SmB₃O₆ (samarium metaborate) (C2/c) by HSE06 hybrid DFT (remark: 4f levels left out) → theoretical bandgap 7.40 eV
ZrOS (zirconium oxysulfide) (P2₁3) by r2SCANh (remark: without LO-TO splitting) → highest optical phonon frequency at Γ 587 cm⁻¹
chalcopyrite Ga2AsP (I-42d) by Boltzmann equation in r2SCAN+rVV10 → coherence fraction κ_C/(κ_P + κ_C) at 300 K from r2SCAN BTE calculations 0.64 %, max/min LTC anisotropy at 300 K (DFT-r2SCAN + BTE) 1.03, r2SCAN BTE phonon thermal conductivity κ_ph in the direction of poorest heat conduction at 300 K 40.54 W m⁻¹ K⁻¹, average phonon broadening relative to mode frequency at 300 K from the BTE with the r2SCAN functional 0.53 %, average κ_L at 300 K (BTE, r2SCAN) 41.44 W m⁻¹ K⁻¹; vs experimental value: GaP0.5As0.5 (alloy, F-43m): thermal conductivity = 0.14 W/(cm K) (polycrystal, 273 K, Te-, Se- or Si-doped, n = 2-4e18 cm-3)
Th₃Si₂S (Immm) by r2SCAN meta-GGA → mass density 8.21 g/cc, signed distance to the hull of all other phases (positive above) -6 meV per atom, atomization energy per atom 6.24 eV atom⁻¹, electronic DOS g(E_F) 0.54 per eV per atom
BaZnSiO4 (P63) by r2SCAN+rVV10 → mass density 4.76 g/cc, signed distance to the hull of all other phases (positive above) 14 meV per atom, atomization energy per atom 5.71 eV atom⁻¹
InBi (indium bismuthide) (F4̄3m), (110) surface by r2SCAN+rVV10 → E_surf 0.43 J m⁻²
Pt₃Ta (Pmmn) by r2SCAN with the coupling to phonons → γ (r2SCAN) 6.64 mJ/(mol K²)
monoclinic zirconia, bands: hse06, direction: fastest, kelvin: 600, field: 100, length: 50, alpha: 0.07 by ensemble Monte Carlo (on r2SCAN's valleys corrected by HSE06, with an input set by hand) (remark: with an input chosen by hand, still rising where the simulation ends) → peak electron drift velocity at 600 K 0.993 10⁷ cm/s
Sn₂ZnTm (P4/nmm) by r2SCAN, from the optical spectrum → intraband plasma frequency 5.45 eV
Hg₂AgBS₄ (Pmn2₁) by r2SCANh → static dielectric constant ε_0 16.3
In6TeO12 (R-3) by the Bethe-Salpeter equation (on r2SCAN's bands) → E_b^BSE (lowest singlet exciton) 0.178 eV, energy spacing from the lowest singlet exciton (S_1) to the first nondark one 0.000 meV
AlAuY (Pnma) by r2SCAN meta-GGA → shear modulus 51 GPa, elastic modulus 131 GPa